Calculated properties

ωB97X-D3(BJ) predicts that the gas-phase TS for protolytic formation of W(CH$_3$S)F$_5$ from WF$_6$ and CH$_3$SH with release of HF (singlet reaction channel) has an interatomic distance R(W-F) of the cleaving bond of 2.18 angstrom, a MBO of the breaking W–F bond of 0.47, an interatomic distance R(H-S) of the cleaving bond of 1.63 angstrom, a MBO of the breaking H–S bond of 0.49, a distance between the W and S atoms of the bond being made of 2.52 angstrom and a Mayer bond order (MBO) of the W–S bond being formed of 0.83.
ωB97X-D3(BJ) predicts that an intermediate minimum on the potential energy surface for the gas-phase ligand exchange WOF$_4$ + Ga(CH$_3$)$_3$ → WO(CH$_3$)F$_3$ + Ga(CH$_3$)$_2$F (multiplicity 1, old and new bonds coexisting, off-pathway) has a r(W–F) of the scissile bond of 1.93 angstrom, a Mayer bond order of the reaction's scissile W–F bond of 0.73, a r(Ga–C) of the scissile bond of 2.06 angstrom, a Mayer bond order of the reaction's scissile Ga–C bond of 0.73, a W–C distance (bond formed in the reaction) of 2.61 angstrom and a Mayer bond order of the W–C bond formed in the reaction of 0.33.